Compound & Symmetry & Case & Theory & Binding energy Eb of the lowest-energy direct exciton [eV] & Lowest bright exciton energy [eV] & Refractive index at 589 nm including excitonic effects \\
\hline
barium metatantalate & P-31m, trigonal & (11-20) in-plane biaxial strain of +3% & HSE06+BSE & 1.209 & 4.785 & 2.071 \\